| crystal | symmetry | case | functional | formation enthalpy [eV per atom] | experiment |
|---|---|---|---|---|---|
| AuSbSr2 | Fm-3m, no. 225 | - | DFT-PBE | -0.94 | - |
| Ca2MgP2 | P2_1/c, no. 14 | - | DFT-r2SCAN | -1.20 | - |
| AuClHgS | P2_1/m, no. 11 | - | r2SCAN+D3 | -0.37 | - |
| Cu3O13Si2Te2 | P-1, no. 2 | - | r2SCAN+D4 | -1.50 | - |
| Ca2O6TcV | P2_1/c, no. 14 | - | r2SCAN+U | -2.73 | - |
| cesium dithionate | P6_3mc, no. 186 | - | r2SCAN+rVV10 | -1.83 | - |
| hexagonal Ag2O | P-3m1 | - | DFT-PBE | 0.04 | Ag2O (Pn-3m): formation enthalpy -30.7 kJ/mol, or -0.1061 eV/atom |
| IrPSe | Pca2_1, no. 29 | - | DFT-PBE | -0.65 | - |
| Be2CaSi2 | I4/mmm, no. 139 | nonmagnetic calculation | DFT-r2SCAN | -0.26 | - |
| Co2EuSi2 | I4/mmm, no. 139 | - | DFT-r2SCAN | -0.57 | - |
| AuF6Ni | P-1, no. 2 | - | r2SCAN+U | -1.37 | - |
| FeO6ReRh | P-42_1m, no. 113 | - | r2SCAN+rVV10 | -1.53 | - |